Simulation summary

Calculations on BaFe2Se2S2 [C2/m] with r²SCAN yield a max. atomic moment of 3.20 Bohr magnetons and a saturation magnetic polarisation Js of 0.00 T. Calculations on MgSiF6 [R-3] with r²SCAN yield a clamped-ion permittivity ε∞ computed with the r2SCAN functional of 1.84.